DFT results

* ThC2 (thorium dicarbide) (#15): r2SCAN+rVV10, from the Fermi surface ⟨ħω_p⟩ 4.86 eV
* PtCuBe2 (#123): r2SCAN+rVV10, from the Fermi surface ⟨ħω_p⟩ 6.50 eV
* Fe2NiIr (I4/mmm): r2SCAN, from the Fermi surface ⟨ħω_p⟩ 4.27 eV